First-principles data

hybrid DFT (HSE06) run on Na₃CrH₇ in No. 8 finished: calculated band gap = 4.51 eV
hybrid DFT (HSE06) run on Na₂PbRu₃O₈ in No. 160 finished: calculated band gap = 1.22 eV